Calculated properties

Al3 O7 P1 [R3m, No. 160] / DFT (r2SCAN) / vibrational Helmholtz free energy at 50 K 98 meV per atom / vibrational Helmholtz free energy at 100 K 97 meV per atom / vibrational Helmholtz free energy at 200 K 93 meV per atom / vibrational Helmholtz free energy at 298 K 83 meV per atom / vibrational Helmholtz free energy at 600 K 22 meV per atom / vibrational Helmholtz free energy at 1000 K -109 meV per atom
O4 S1 Sr1 [P6422, No. 181] / DFT (r2SCAN) / vibrational Helmholtz free energy at 50 K 87 meV per atom / vibrational Helmholtz free energy at 100 K 85 meV per atom / vibrational Helmholtz free energy at 200 K 74 meV per atom / vibrational Helmholtz free energy at 298 K 57 meV per atom / vibrational Helmholtz free energy at 600 K -29 meV per atom / vibrational Helmholtz free energy at 1000 K -195 meV per atom
SrCaF2 [R-3m] / DFT (r2SCAN) / vibrational Helmholtz free energy at 50 K 34 meV per atom / vibrational Helmholtz free energy at 100 K 31 meV per atom / vibrational Helmholtz free energy at 200 K 14 meV per atom / vibrational Helmholtz free energy at 298 K -14 meV per atom / vibrational Helmholtz free energy at 600 K -141 meV per atom / vibrational Helmholtz free energy at 1000 K -369 meV per atom
cubic CdO2 [Pa-3] / DFT (r2SCAN) / vibrational Helmholtz free energy at 50 K 58 meV per atom / vibrational Helmholtz free energy at 100 K 55 meV per atom / vibrational Helmholtz free energy at 200 K 43 meV per atom / vibrational Helmholtz free energy at 298 K 22 meV per atom / vibrational Helmholtz free energy at 600 K -80 meV per atom / vibrational Helmholtz free energy at 1000 K -270 meV per atom